GGA-PBE predicts that an ultrathin sheet of ZnCdP2S6 has a CBM effective mass of 0.26 m_0.
GGA-PBE gives RuAs2 (Pnnm) (on the lattice of RuP2) (remark: doubtful: the gap is so narrow that the bands may be inverted) a CBM effective mass of 0.65 m_0.